Computed values

Crystal	Symmetry	System	Method	Remark	Specific surface energy [J/m^2]
Sc3NiGa3Ge2(10-10) surface	#189	5.7 Å film	SevenNet-0 (machine-learned potential)	-	1.1
RbZnP(11-20) surface	#194	6.1 Å film	r²SCAN	-	0.5
marrite (AgPbAsS3)	-	(001) slab, 3.6 Å film	WC	doubtful: it includes the strain energy of another functional's geometry	0.2
Ti2Ag	I4/mmm	(100) surface, 7.3 Å film	r²SCAN	-	2.1
LiGaO2(110) surface	#122	4.7 Å film	r2SCAN+D3(BJ)-ATM	-	1.6
ZrCu2Ga(10-10) surface	#194	10.8 Å film	LDA	doubtful: it includes the strain energy of another functional's geometry	2.4
tetragonal Cr2B(101) surface	-	9.8 Å film	PBEsol	-	3.9
zinc-blende BePo	F-43m	(110) surface, 12.3 Å film	PET-MAD-S 1.6 (machine-learned potential)	-	0.4
CsAlSe2	C2/c	(001) surface, 11.1 Å film	MACE-MPA-0 (machine-learned potential)	-	0.4
Ir3B2(010) surface	#43	12.0 Å film	BEEF-vdW	doubtful: it includes the strain energy of another functional's geometry	2.6
Sc2SbSe(10-10) surface	#166	10.2 Å film	MACE-MPA-0 (machine-learned potential)	-	0.9
Ba2AgAuAs2(11-20) surface	#187	4.5 Å film	r²SCAN	-	0.7